Simulation summary

Task: estimate the PBE+D3(BJ) result for W3MoSe8 [Imm2].
Answer: average volume per atom 19.8 A^3/atom